Simulation summary

Crystal  Space group  System  measured  Theory  Ionization potential [eV]
MoO3  Pnma, orthorhombic  (101) surface plane  MoO3 (phase not stated): ionisation energy 9.6 eV (100 A film evaporated in situ on MAPbI3, UPS)  r2SCAN+U  8.60
PdK2Te2  Immm, orthorhombic  (110) surface plane  -  r2SCAN+rVV10  3.77